Simulation summary

[DFT (PBEsol)] β-AlGaO3, (001) plane strained biaxially by -3%: V/N = 9.7 Å³ per atom
[r2SCAN meta-GGA] tetragonal C3GeSi4 [P-4m2, no. 115]: V/N = 12.4 Å³ per atom
[DFT (PBEsol)] monoclinic GeMg2O2S2 [Cm, no. 8]: V/N = 15.1 Å³ per atom
[r2SCAN meta-GGA] Ga3Li [Pm-3m], -2.4% biaxial strain in the (111) plane: V/N = 15.8 Å³ per atom